Computed values

DFT-PBEsol gives LaPd2Ge2 [I4/mmm, #139] (remark: without LO-TO splitting) a top zone-centre optical mode of 229 1/cm.